Calculations on monoclinic Al2SeS (Cm) with r2SCAN+D3(BJ) yield an E_form of -0.87 eV/atom.